Task: estimate the harmonic transition-state theory on rev-vdW-DF2 result for the reaction RhF6* → RhF5* + F* on Si-terminated MnP-type RhSi(011) (axes b < a < c) precovered with 7.6 I per nm² (slab cell with a surface area of 1.58 nm²) (remark: this method missed its lab check on clean surfaces' barriers; the layer rearranges into a higher form than its reference, and a lower one may exist; may be too fast, as any rise to the separated fragments isn't counted).
Answer: log10 of the rate constant of the forward reaction in s⁻¹ at 200 °C 9.8, log10 of the rate constant of the forward reaction in s⁻¹ at 300 °C 10.2 and log10 of the rate constant of the forward reaction in s⁻¹ at 400 °C 10.6

Q: What does r2SCAN+rVV10 give for Ni_Al in ordered AlSb0.75As0.25 (space group P-43m) (alloy with an ordered atomic arrangement)?
A: The d_min(Ni–As), q = -1 is 2.37 Å and the Ni dopant offset from the lattice site at q = -1 is 0.15 Å.

Q: What does r2SCAN meta-GGA give for an O atom (bonded to 2 In and 2 Zn; 2.70 Å from the defect) at interstitial H (charge -1; as H on metal; nearest metals Zn at 1.7 Å, Zn at 1.9 Å, In at 2.3 Å, Zn at 2.5 Å and Zn at 3.1 Å) in In-Ga-Zn oxide (amorphous, 5:1:6 metal atomic ratio) (remark: such values missed their lab check; a learned potential made the glass; usually not the lowest form at this charge; includes a lasting rearrangement of the glass)?
A: The C_Q (e²qQ/h) of ¹⁷O is 5.57 MHz and the η (EFG) is 0.37.

Q: What does r2SCAN meta-GGA give for Ge_Si-Pt_Si in Si (overall spin moment 1 μB when the defect charge is +1, 0 μB when it is 0) (remark: the spin is unsure; the pair isn't bound at some charges; such values missed their lab check)?
A: The E_rel (q = +1, from the q = 0 geometry) is 0.12 eV, the Huang–Rhys factor for lattice relaxation after the charge-state change 0 → +1, evaluated in charge state +1 is 12, the effective vibrational energy ħΩ of the charge +1 state along the +1/0 configuration coordinate is 10 meV, the E_rel (q = 0, from the q = +1 geometry) is 0.14 eV, the Huang–Rhys factor for lattice relaxation after the charge-state change +1 → 0, evaluated in charge state 0 is 8.7 and the effective vibrational energy ħΩ of the charge 0 state along the +1/0 configuration coordinate is 16 meV.

Task: estimate the r2SCAN+rVV10 result for a C atom (in C6H18N3Si; bonded to 3 H and N; 4.7 Å above the adsorbate-free surface's top heavy atom; one of 5 alike) of reacted SiH(NMe2)3 (split into C6H18N3Si (on Pd) and H (on Pd)) on bare Pd(111) (coverage 0.95 per nm²) (remark: other products may be lower).
Answer: min. C-H bond distance 1.09 Å, d_max(C–H) 1.10 Å and bond length d(C-N) 1.45 Å

Task: estimate the HSE06 hybrid DFT result for Ca on Al's site next to Ge on Al's site in wurtzite AlN (space group P63mc) (charge +1, spin 1/2, about C1 symmetry, nucleus: N with 4 Al at 1.86 to 1.91 Å, 2.79 Å from the atom with the most spin).
Answer: ¹⁴N isotropic hyperfine coupling constant 3.69 MHz, ¹⁴N dipolar HFCC A_dip (A∥ = A_iso + 2A_dip) 3.20 MHz, e²Qq/h (¹⁴N) 0.11 MHz, quadrupole asymmetry parameter 0.69, site spin magnetisation (Voronoi-cell integration) 0.055 electrons and PAW-sphere s spin population of the atom 0.002 electrons

Task: estimate the r2SCAN meta-GGA result for N_O-Li_i in ZnO (charge 0, Cs symmetry, local vibrational mode: the 2nd highest of 6) (remark: its lab check passed, but had no case like this).
Answer: harmonic ¹⁴N → ¹⁵N isotope shift for the defect N atom -15.4 cm⁻¹ and isotope shift Δω of the harmonic mode frequency for the ⁶Li defect relative to the ⁷Li defect 4.6 cm⁻¹

Task: estimate the r2SCAN+rVV10 result for the band of the antisymmetric C-H stretch of CH2 bonded to C and Zn (mixed with the antisymmetric C-H stretch of CH3 bonded to C; one mode per cell) at the reacting site after the step Hf-O-H* + ZnEt2 → Hf-O-ZnEt* + C2H6 (earlier: HfCl4 binds at O-H and loses Cl as HCl, then H2O replaces the grafted group's Cl with OH, releasing HCl (three times)) on α-cristobalite SiO2(101) with 4.9 single silanols per nm² (1.6 nm² cell) (remark: the product may have lower forms).
Answer: mean bond distance of the stretching bonds 1.096 Å, longitudinal interatomic force constant (Cartesian IFC) of the bond 29.4 eV/Å² and participation of the named motion in the band 51 %

Task: estimate the HSE06 ΔSCF on r2SCAN+rVV10 geometries result for a C atom (in C8H24N4Ta; bonded to 3 H and N; one of 8 alike) of the adsorbed product of the step Ta(NMe2)5 → Ta(NMe2)4* + NMe2* on adsorbate-free Ge(100) with buckled Ge-Ge dimers in a p(2×2) arrangement (surface concentration Γ = 0.78 nm⁻²) (remark: not checked against measurements; the product may have lower forms).
Answer: core-level C 1s binding-energy shift relative to C bonded to 3 H and N in gaseous Ta(NMe2)5 0.11 eV

Q: What does HSE06 + transition-state theory with r2SCAN prefactors give for an interstitially incorporated N2 molecule in amorphous indium-gallium oxide (In:Ga molar ratio of 1:1) (mean across sites adjacent to voids) (remark: a learned potential made the glass; not checked against measurements; a lower hop is often missed; one hop doesn't show how mobile it is)?
A: The log10 rate of the lowest-barrier N2 diffusion hop, in s⁻¹, charge state 0, T = 100 °C is -15.6, the log10 rate of the lowest-barrier N2 diffusion hop, in s⁻¹, charge state 0, T = 250 °C is -7.5 and the log10 rate of the lowest-barrier N2 diffusion hop, in s⁻¹, charge state 0, T = 400 °C is -3.1.

Q: What does scalar-relativistic MP2 give for the Os + Ir system (two neutral atoms in free space) (collision: head-on, energy: CM frame, electronic state: lowest found) (remark: not checked against measurements; lacks spin-orbit coupling, which matters here; far from CCSD(T), as second order isn't enough)?
A: The r_min at 1 eV is 1.705 Å, the r_min at 3 eV is 1.668 Å and the r_min at 10 eV is 1.576 Å.

Q: What does HISS + transition-state theory with r2SCAN prefactors give for interstitial O in amorphous In-Ga-Zn-O with an In:Ga:Zn atomic ratio of 1:4:1 (mean across sites) (remark: a learned potential made the glass; not checked against measurements; it may sooner change its charge at some sites; a lower hop is often missed; leaves out hops that are too fast for the theory, which lowers the mean)?
A: The decimal logarithm of the per-second rate at which the extra oxide ion moves on over the lowest barrier, charge -2, at 100 °C is -1.3, the decimal logarithm of the per-second rate at which the extra oxide ion moves on over the lowest barrier, charge -2, at 250 °C is 2.7 and the decimal logarithm of the per-second rate at which the extra oxide ion moves on over the lowest barrier, charge -2, at 400 °C is 5.0.

Q: What does optB88-vdW//rev-vdW-DF2 give for the reaction 19/13 ZrAl3(s) + ZrCpCl3(g) → 11/13 Al4C3(s) + 32/13 ZrC(s) + 1/2 [AlCl3]2(g) + 5/2 H2(g) (remark: this method missed its lab check, putting depositions too far uphill)?
A: The electronic energy change of the reaction, ΔE is -2.58 eV, the Gibbs free energy change at 200 °C for gaseous reactants and products each at 1 bar is -4.05 eV, the Gibbs free energy change at 300 °C for gaseous reactants and products each at 1 bar is -4.22 eV and the Gibbs free energy change at 400 °C for gaseous reactants and products each at 1 bar is -4.40 eV.

Q: What does r2SCAN with HSE06 band edges give for vanadium at the cadmium position in zincblende CdS (space group F-43m) (best-case growth conditions for incorporation, μ_V = -1.59 eV and μ_Cd = -0.55 eV with the elemental standard states as zero) (remark: not checked against measurements)?
A: The ΔE_f(q = +2) with the Fermi energy at the VBM is -0.90 eV, the ΔE_f(q = +1) with the Fermi energy at the VBM is -0.71 eV, the ΔE_f(q = 0) with the Fermi energy at the VBM is 1.22 eV and the ΔH_f (E_F = E_VBM + E_g/2) is 0.35 eV.

Task: estimate the RPBE//rev-vdW-DF2 result for Ni(acac)2 adsorbed on Al-terminated Ni2Al3(10-11) (acac: acetylacetonate) (remark: the same calculation in rev-vdW-DF2 missed its lab check).
Answer: adsorption energy E_ads (negative = bound) -3.05 eV and ΔE_form (ref. Ni(s), CH4(g), H2O(g), H2(g)) 9.80 eV

Q: What does TASK give for O vacancy near the amorphous HfO2/amorphous SiO2 interface (2.7 Å from interface 1 on the amorphous HfO2 side) (remark: one site in one model; shallow levels aren't counted; includes a wider rearrangement of the stack; a lower structure may be missing)?
A: The most stable defect charge state with the Fermi energy at the amorphous HfO2 valence-band edge is 2 e and the equilibrium charge state at E_F = E_C in a-HfO2 is 0.00 e.

Q: What does HSE06 hybrid DFT give for Re_Al in CuAu-I Ga0.5Al0.5As (alloy with an ordered atomic arrangement)?
A: The ZPL position for electron capture by a center of charge +1 is 1.30 eV, the lattice relaxation energy for electron capture by the +1 charge state is 0.08 eV, the emission peak energy for radiative electron capture in charge state +1 is 1.22 eV and the emission bandwidth at 300 K for electron capture by a center of charge +1 is 0.15 eV.

Q: What does HISS give for nitrogen on the oxygen site near the Al2O3/GaN(0001) interface (a-Al2O3 on Ga-face GaN(0001), interface 1, 1.1 Å into the a-Al2O3, 2 Al + 1 Ga neighbours) (remark: one site in one model; includes a wider rearrangement of the stack; its depth differs with its charge; the same calculation in HSE06 missed its lab check)?
A: The E_t − E_v (+2/0), GaN is 0.62 eV.

Q: What does r2SCAN meta-GGA give for a free-standing 1 nm diameter [111] nanowire of ScAl (space group Pm-3m) (24 atoms per repeat, as Al12Sc12) (remark: partly reconstructed from the ideal cut; magnetic here, unlike the bulk, perhaps spuriously)?
A: The calculated bandgap is 0.09 eV.

Task: estimate the PBEsol on HSE06 geometries result for S_O in monoclinic ZrO2 (charge +1, spin 1/2, on the O site with 3 Zr at a mean 2.09 Å, about C1 symmetry, nucleus: Zr with 6 O at 2.07 to 2.20 Å and 1 S at 2.47 Å, 2.47 Å from the atom with the most spin) (remark: this charge is never the stable one; the isotropic part is numerically unsure by about 3 MHz; the isotropic part lacks core polarization).
Answer: a_iso(⁹¹Zr) 6.63 MHz

Q: What does r2SCAN+rVV10 give for the reaction Al-N-H* + BCl3 → Al-N-BCl2* + HCl (next cycle's ligand exchange; following N-H* + AlMe3 → N-AlMe2* + CH4 and then N-AlMe2* + NH3 → N-AlMe(NH2)* + CH4 and then N-AlMe(NH2)* + NH3 → N-Al(NH2)2* + CH4; the grafted Al is bonded to one N and two NH2 of the surface) on β-Si3N4(0001) with 6.0 NH2 and 6.0 NH per nm² (1.50 nm² cell)?
A: The vacuum-referenced highest occupied level of the reacted slab once any volatile product has desorbed is -5.27 eV, the lowest unoccupied orbital energy of the slab on the vacuum scale after the step, once any gaseous product has left is -1.36 eV and the Δμ_z per cell (z outward, surface after the step minus surface before, any gaseous product removed) is -0.69 e Å.

Task: estimate the r2SCAN with HSE06 band edges result for Br_P in ordered In0.25Al0.75P (space group P-43m) (ordered phase of the alloy, optimal growth conditions for incorporation, chemical potentials of -1.55 eV (Br) and -0.76 eV (P) relative to their elemental references) (remark: not checked against measurements).
Answer: ΔE_f(q = +2) with the Fermi energy at the VBM -0.43 eV, ΔE_f(q = +1) with the Fermi energy at the VBM 1.57 eV, ΔE_f(q = 0) with the Fermi energy at the VBM 3.52 eV and ΔH_f (E_F = E_VBM + E_g/2) 1.97 eV

Q: What does LAK on r2SCAN geometries give for an O atom (bonded to 2 Ga and 2 Zn; 2.42 Å from the defect) at interstitial H (charge -1; as H on metal; nearest metals Ga at 1.7 Å, Zn at 1.8 Å, Ga at 2.2 Å, Zn at 3.0 Å and Ga at 3.1 Å) in amorphous Ga-Zn oxide (Ga:Zn = 2:1) (remark: such values missed their lab check; a learned potential made the glass; usually not the lowest form at this charge)?
A: The C_Q (e²qQ/h) of ¹⁷O is -2.82 MHz.

Task: estimate the r2SCAN-D4/SMD//B3LYP-D4 result for aqueous-phase HF2⁻ attack cleaving the Ti–N linkage of the TiF3-NH2 cluster representing an oxidized titanium nitride surface (3 added explicit waters, c(etchant) = 1 mol/L, via initial addition of the new group to the metal) (remark: this method missed its lab check; the change with temperature is unreliable; another path, with a much lower barrier, may be taken instead; the metal has fewer neighbors than in many solids, so may react far more easily than its film; the metal may hold too few waters; ωB97M-V's barriers on metals are below measured ones).
Answer: log10 of the per-bond transition state theory rate in s⁻¹ at 80 °C in 1 M etchant 6.0